## ordered Pb₂Zn₀.₅Cd₀.₅SnTe₄ in I4/mmm
DFT-r2SCAN results
remark: doubtful: the cell and its end members may not have kept one structure
energy of mixing from Pb2CdSnTe4 and Pb2ZnSnTe4 in the P4/mmm structure: -3.853 meV/atom